First-principles data

K2MoO3S (space group C2/m) by r2SCAN+rVV10 => static dielectric constant κ 6
Sr3Nd2Al2O9 (space group I4/mmm) by r2SCAN+rVV10 => lowest optical phonon frequency 74 cm⁻¹, ω_min of the polar optical modes 79 cm⁻¹, width of the range with a negative dielectric constant within the 30–330 cm⁻¹ window 37 cm⁻¹
Nb2Zn3Ga3 (space group R-3m) by DFT-r2SCAN => ρ_calc 8.13 g/cm^3, cohesive energy 3.51 eV per atom, density of states at the Fermi level 0.294 per eV per atom
MgCdSn2O6 (space group R3) by r2SCAN with spin-orbit coupling => r²SCAN spin-splitting energy ΔE at the VBM 4 meV, conduction-band-edge spin splitting calculated with r²SCAN 0.000 meV, r2SCAN Rashba coefficient αR at the CBM 0.00 eV Å, r2SCAN VBM valley splitting 4 meV
La2Si6O15 (space group R-3c) by a learned potential, harmonic, on a structure that the potential relaxed and DFT didn't => MLIP-predicted lowest ω_opt(Γ) (< 0 if imaginary) 63 cm⁻¹, ML-potential frequency of the top Gamma-point phonon excluding the LO shift 1241 cm⁻¹, lowest phonon frequency at cell-doubling wavevectors from a machine-learning potential (negative if imaginary) 37 cm⁻¹, wavenumber of the largest imaginary mode from a machine-learned force field (written as negative, 0 if absent) 0 cm⁻¹, highest phonon frequency from a machine-learned interatomic potential 1243 cm⁻¹, average phonon frequency from a machine-learning interatomic potential 511 cm⁻¹
MgTeO4 (space group Cmmm) by r2SCAN+rVV10 => E_f -1.8 eV per atom
Zn2Al3Sb3Se2 (space group Imm2) by DD-r2SCANH with spin-orbit coupling => calculated electronic band gap 1.7 eV
MoNiP2 (space group P6_3/mmc) by DFT-PBEsol => net magnetic moment μ 0.0 μ_B/atom